VWB4 (Immm) / PBEsol / elastic Debye temperature: 758.5 K